Computed values

Task: estimate the PET-OMat-S (machine-learned potential) result for TiWO₅ (Cm) (remark: without LO-TO splitting).
Answer: top optical phonon 825 cm-1

Task: estimate the DFT-PBEsol result for Ba2PdCuP2 (P-6m2) (remark: without LO-TO splitting).
Answer: top optical phonon 292 cm-1

Task: estimate the DFT-PBEsol result for Mg₈Bi (I4/mmm) (remark: without LO-TO splitting).
Answer: top optical phonon 227 cm-1

Task: estimate the DFT-PBEsol result for Pb₃SSeTe (C2/m) (remark: without LO-TO splitting).
Answer: top optical phonon 187 cm-1

Task: estimate the MACE-MPA-0 (machine-learned potential) result for IrIn₂O₆ (Pnnm) (remark: without LO-TO splitting).
Answer: top optical phonon 661 cm-1

Task: estimate the PET-OMat-S (machine-learned potential) result for ordered Cd₀.₂₅Zn₀.₇₅S₀.₇₅Se₀.₂₅ (Cm) (remark: without LO-TO splitting).
Answer: top optical phonon 306 cm-1

Q: What does DFT-PBEsol give for Ca₂Ni₂GaC (Immm) (remark: without LO-TO splitting)?
A: The top optical phonon is 903 cm-1.

Task: estimate the PET-MAD-S 1.6 (machine-learned potential) result for Mg₄AgIn₅ (P4/mmm) (remark: without LO-TO splitting).
Answer: top optical phonon 203 cm-1

Q: What does PET-OMAD-S (machine-learned potential) give for Hf2Ti4In2C (I4/mmm) (remark: doubtful: it relaxed to a cell whose proportions differ from the given one's by over 8%; without LO-TO splitting)?
A: The top optical phonon is 610 cm-1.

Task: estimate the DFT-PBEsol result for TiWCr₂N₂ (P4mm) (remark: without LO-TO splitting).
Answer: top optical phonon 624 cm-1

Task: estimate the PET-MAD-S 1.6 (machine-learned potential) result for Ag₈Cu (R-3) (remark: without LO-TO splitting).
Answer: top optical phonon 160 cm-1

Q: What does DFT-PBEsol give for Pb2Sn2SeTe3 (C2/m) (remark: without LO-TO splitting)?
A: The top optical phonon is 116 cm-1.